Calculated properties

Calculations on the reaction Mo(C6H6)2 → C12H11Mo* + H* (by C-H scission, on the surface's metal atoms) on clean c-TaN(100), distorted (1.54 nm² cell, gas at 10 Pa) with transition-state theory on optB88-vdW//r²SCAN+rVV10 (remark: r2SCAN+rVV10 missed its lab check on sticking probabilities; a lower, reacted state exists; a structure isn't fully relaxed; its electronic state is in doubt; the ideal slab's distortion is peculiar to this cell; the saddle may be that of another motion; with estimated vibrations) yield a log10 of net reaction events per site per second at 150 °C, disregarding competing reactions of -8.6, a log10 of net reaction events per site per second at 250 °C, disregarding competing reactions of -7.1, a log10 of net reaction events per site per second at 350 °C, disregarding competing reactions of -6.1 and a log10 of net reaction events per site per second at 450 °C, disregarding competing reactions of -5.3.
Calculations on the reaction Co(CO)2* + H2 → CoH(CO)2* + H* (with that H on an atom that held the fragment) on methylated amorphous SiO2 (a model of SiOCH), with 2.8 Si-CH3 and 1.4 OH per nm², carrying the product of O-H* + CoCp(CO)2 → O-Co(CO)2* + CpH (1.45 nm² cell) with ωB97M-V//r²SCAN+rVV10 (remark: not checked against measurements; one patch of a glass that a learned potential made; the slab may have a lower form) yield a transition-state energy relative to the adsorbed state of 0.56 eV.
With transition-state theory on optB88-vdW//r²SCAN+rVV10, we obtain for the reaction [C6H6N]* + HfCl4 → Cl* + [C6H6N]HfCl3 at a full inhibitor layer of aniline (bound by aniline + OH* → C6H6N* + H2O; 4.6 per nm²), less one molecule per cell, on HfO₂(1̄11) (monoclinic, hydroxylated, terminal OH 2.3/nm², bridging OH 2.3/nm²) (1.31 nm² cell, gas at 10 Pa) (remark: not checked against measurements; with estimated vibrations) a kB T² d ln k_des/dT for the gaseous product at 250 °C of 0.96 eV and a base-10 logarithm of the product desorption rate constant in s⁻¹ at 250 °C of 10.7.
With transition-state theory on r²SCAN+rVV10, we obtain for the reaction [C4H9S]* + SiH2(NEt2)2 → NEt2* + [C4H9S]SiH2(NEt2) (SiH2(NEt2)2 = bis(diethylamino)silane) at a full inhibitor layer of butanethiol (bound by BuSH → C4H9S* + ½ H2; 6.1 per nm²) on bare (111) face of copper (1.48 nm² cell, gas at 10 Pa) (remark: not checked against measurements; a surface atom is drawn up, over an unknown barrier; from a constrained structure, not a true saddle; with estimated vibrations) a log10 of the attempt frequency for reaction from the adsorbed state in s⁻¹ at 250 °C of 12.2 and a common logarithm of the forward reaction rate coefficient (per second, from the adsorbed state) at 250 °C of -24.1.